Simulation summary

Task: estimate the RPBE//rev-vdW-DF2 result for TiNI* dissociation into TiI* and N* on the N/Ti-terminated TiN(100) surface (remark: this method puts whole depositions too far uphill).
Answer: reaction energy (each species adsorbed separately) 3.11 eV